First-principles data

| Formula | Symmetry | System | Method | Result |
|---|---|---|---|---|
| lithium titanium iodide (Li2TiI6) | R-3 | in the Li2HfI6 lattice | HSE06+D3 | average distance from each atom to its closest neighbor 2.798 Å; mean distance between the titanium site and the 6 closest atoms 2.751 Å |
| calcium zinc phosphide (CaZnP) | C2/m | uniaxially strained by +3% along [010], zero transverse strain | HSE | average distance from each atom to its closest neighbor 2.651 Å; shortest Ca–neighbor distance in the first coordination shell 2.878 Å; maximum first-shell bond length around calcium 3.291 Å |
| ordered Hg0.8Zn0.2S0.4Te0.6 | R3m | in the Cd4ZnS2Te3 lattice | r²SCAN | average distance from each atom to its closest neighbor 2.631 Å; mean distance between the mercury site and the 4 closest atoms 2.698 Å |
| ordered In0.25Ga0.75P | P3m1 | -3.6% equibiaxial strain in (10-10), other strain components zero | r²SCAN | average distance from each atom to its closest neighbor 2.320 Å; shortest Ga–neighbor distance in the first coordination shell 2.288 Å; maximum first-shell bond length around gallium 2.352 Å |